sinoite (disilicon dinitride oxide), V<sub>Si</sub>–V<sub>O</sub> center, charge -3, spin 1/2, about C1 symmetry, nucleus: N with 2 Si at 1.61 to 1.62 Å, 3.77 Å from the atom with the most spin
functional: DD-PBE0 on HSE06 geometries
isotropic ¹⁴N hfcc: 3.85 MHz
dipolar hyperfine coupling T of ¹⁴N (A∥ = A<sub>iso</sub> + 2T): 0.46 MHz
quadrupolar coupling constant C<sub>Q</sub> for nitrogen-14: -1.14 MHz
N↑ − N↓ in the atom's Voronoi cell: 0.014 electrons

beta-trisilicon tetranitride (space group No. 176), Y<sub>Si</sub>, charge +1, spin 1, about Cs symmetry, nucleus: N with 2 Si at 1.78 Å, with the most spin
functional: DFT-HSE06
isotropic ¹⁴N hfcc: 35.7 MHz
dipolar hyperfine coupling T of ¹⁴N (A∥ = A<sub>iso</sub> + 2T): -19.0 MHz
quadrupolar coupling constant C<sub>Q</sub> for nitrogen-14: -3.41 MHz
asymmetry parameter of the electric-field-gradient (EFG) tensor: 0.16
N↑ − N↓ in the atom's Voronoi cell: 1.476 electrons
net s-electron spin within the atom's projector augmented-wave sphere: 0.044 electrons

wurtzite GaN (space group P63mc), vacancy of Ga next to interstitial H, charge -1, spin 1/2, about C1 symmetry, nucleus: N with 3 Ga at 1.93 to 1.94 Å, with the most spin
functional: DFT-HSE06
isotropic ¹⁴N hfcc: 35.8 MHz
dipolar hyperfine coupling T of ¹⁴N (A∥ = A<sub>iso</sub> + 2T): 38.3 MHz
quadrupolar coupling constant C<sub>Q</sub> for nitrogen-14: 4.22 MHz
asymmetry parameter of the electric-field-gradient (EFG) tensor: 0.04
N↑ − N↓ in the atom's Voronoi cell: 0.838 electrons
net s-electron spin within the atom's projector augmented-wave sphere: 0.023 electrons

baddeleyite-type hafnium(IV) oxide, N<sub>i</sub>–H<sub>i</sub> center, charge +1, spin 1/2, about C1 symmetry, nucleus: N with 1 H at 1.05 Å, 1 O at 1.35 Å and 4 Hf at 2.18 to 2.83 Å, part of the defect and with the most spin
functional: PBEsol on HSE06 geometries
remark: this charge is never the stable one
isotropic ¹⁴N hfcc: 18.9 MHz
dipolar hyperfine coupling T of ¹⁴N (A∥ = A<sub>iso</sub> + 2T): 33.1 MHz
N↑ − N↓ in the atom's Voronoi cell: 0.546 electrons